compound, space group, case, theory, remark, result
zinc-blende Si0.5Ge0.5, F-43m, "interstitial H, an ordered alloy, charge 0, spin 1/2, about C3v symmetry, nucleus: Ge with 4 Si at 2.38 to 2.41 Å and 1 H at 2.69 Å, 3.86 Å from the atom with the most spin, mean of 3 alike", r²SCAN on HSE06 geometries, this charge is never the stable one; probably depends on the cell's size; sensitive to the k-mesh; the isotropic part lacks core polarization, isotropic ⁷³Ge hyperfine constant -4.09 MHz; ⁷³Ge dipolar hyperfine constant T (A∥ = a_iso + 2T) -1.15 MHz
a-In-Ga-O (cation ratio In:Ga = 1:1), -, "O atom (bonded to 2 In and 2 Ga; 2.82 Å from the defect) at an O vacancy holding one H (charge -1; as H on metal; the missing O was bonded to 3 In; nearest metals In at 1.7 Å, In at 1.9 Å, In at 2.4 Å, Ga at 3.4 Å and In at 3.4 Å)", LAK on r²SCAN geometries, "such values missed their lab check; a learned potential made the glass; metals trap two of the electrons, and in HSE06 such forms are almost never as stable as charge +1", ¹⁷O QCC (C_Q) 2.98 MHz
bare Mo(110) surface, -, "reaction MoCl5 → MoCl4* + Cl* at a full inhibitor layer of butanoic acid (bound by nPrCOOH → C4H7O* + O* + ½ H2; 3.9 per nm²), less one molecule per cell,, A = 1.54 nm² per cell", r²SCAN+rVV10, other bonds change too, shorter reacting Mo–Cl bond distance at the saddle point 2.52 Å; longer reacting Mo–Cl bond distance at the saddle point 3.03 Å; d(Mo–Mo) of the reacting atoms at the TS 2.97 Å
gaseous SeH(NEtMe), -, name: (ethylmethylamido)hydridoselenium, binary-encounter-Bethe (BEB) theory on Hartree-Fock orbitals with an ωB97M-V threshold, not checked against measurements, ionization rate constant Kiz for Maxwellian electrons at Te = 2 eV 5e-16 m³/s; ionization rate constant Kiz for Maxwellian electrons at Te = 3 eV 3.5e-15 m³/s; ionization rate constant Kiz for Maxwellian electrons at Te = 5 eV 2.1e-14 m³/s; ionization rate constant Kiz for Maxwellian electrons at Te = 10 eV 1e-13 m³/s
fcc Cu Σ5 (310)[001] symmetric tilt grain boundary with Mn segregant, -, "replacing Cu, 1.24 solute atoms per nm²", r²SCAN, -, smallest distance between an manganese atom and any copper atom 2.64 Å; Bader charge on the manganese solute 0.84 e; normal expansion relative to the clean grain boundary 0.03 Å; magnetic moment of the Mn solute 4.18 μ_B
reaction (Cp)* → cyclo[CCHCHCHCH]* + H* on Si-terminated IrSi(011) (axes b < a < c), -, -, r²SCAN+rVV10//rev-vdW-DF2, the same calculation in rev-vdW-DF2 missed its lab check, activation energy from the adsorbed reactant 1.14 eV
amorphous InGaZnO4 of low density (4.75 g/cm³), -, "In atom (bonded to 5 O; 3.90 Å from the defect) at an O vacancy (charge +2; the missing O was bonded to 1 In and 2 Ga; nearest metals Ga at 1.9 Å, Ga at 2.0 Å, In at 2.4 Å, Ga at 3.3 Å and Ga at 3.5 Å)", r²SCAN, "such values missed their lab check, which had only other elements; a learned potential made the glass", ¹¹⁵In quadrupolar coupling constant C_Q -185 MHz; electric field gradient asymmetry parameter 0.75
near-interface Si dangling bond with two Si and one O back-bonds at SiO2 on Si-strained Si0.75Ge0.25(001), -, "0.7 Å into the Si0.75Ge0.25 from interface 2, total charge 0, reaction: Si• + H2 → Si-H + H", LC-ωPBE, "one path at one site in one model; the released atom ends up bonded, not free; the same calculation in HSE06 missed its lab check", "Ea (forward) 0.76 eV; Ea,rev 0.72 eV; reaction energy 0.04 eV"
gas-phase reaction AsCl2 → AsCl + Cl, -, -, r²SCAN-D4//PBE0-D3(BJ), -, enthalpy of bond dissociation at 298 K 315.9 kJ/mol
a-In-Zn-O (cation ratio In:Zn = 1:2), -, "48 Zn atoms, pristine structure from quench run 1", r²SCAN with semicore states, such values missed their lab check; a learned potential made the glass, mean absolute C_Q(⁶⁷Zn) (all sites) 20.8 MHz; mean absolute value of C_Q (e²qQ/h) for ⁶⁷Zn in the 39 ZnO4 polyhedra 20.6 MHz; mean absolute value of C_Q (e²qQ/h) for ⁶⁷Zn in the 8 ZnO5 polyhedra 17.1 MHz
N on O's site in a stack of amorphous HfO2 and amorphous SiO2 between TiN(001) electrodes with 1.7 more O per nm², -, "site 2.0 Å from the electrode's outer plane (interface 1, amorphous HfO2), 2 Hf + 1 Ti neighbours, 8.6×10¹³ /cm²", LAK, one site in one model; only its sign was checked against measurements, "ΔΦB,n (> 0 when the effective work function increases) 0.05 eV"
Ta, Im-3m, "free-standing 0.83 nm diameter [110] nanowire, 14 atoms per repeat, 300 K, current along the wire", RPBE on rescaled r²SCAN geometries, not checked against measurements; functionals differ widely on its moments, G_ball 6.08 G₀; G_ballistic/A 0.853 ×10¹⁵ S/m²; ballistic G/A as a fraction of the bulk value 0.507; conductivity normalised by its bulk value at the same constant τ 0.274
gaseous W(CO)(PH3)⁺, -, "sextet, cation of: carbonyl(phosphine)tungsten", r²SCAN-D4//ωB97X-D3(BJ), -, relative electronic energy of the quartet state (sextet = 0) 0.05 eV
gas-phase dissociation SiMe2(NHMe) → SiMe2 + NHMe, -, -, CCSD(T)//ωB97X-D3(BJ), not checked against measurements, bond dissociation energy at 0 K 3.15 eV
OH-terminated α-cristobalite SiO2(101) bearing 4.9 single Si–OH groups per square nanometer, -, "C atom (in a molecule with no bond to the surface; bonded to 3 H and C; one of 6 alike) of intact adsorbed 2,2,6,6-tetramethyl-3,5-heptanedione (enol), surface concentration Γ = 0.61 nm⁻²", HSE06 ΔSCF on r²SCAN+rVV10 geometries, "its lab check passed, but had no case like this", BE(C 1s) relative to E_vac of the surface prior to adsorption (single-line experimental calibration) 290.31 eV
the gas-phase reaction HfCl3(NHtBu) → HfCl3(NH2) + Me2C=CH2, -, -, transition-state theory on ωB97M-V//PBE0-D3(BJ), not checked against measurements, log10 of the HPL rate constant k∞ in s⁻¹ at 200 °C -15.6; log10 of the HPL rate constant k∞ in s⁻¹ at 300 °C -10.3; log10 of the HPL rate constant k∞ in s⁻¹ at 400 °C -6.6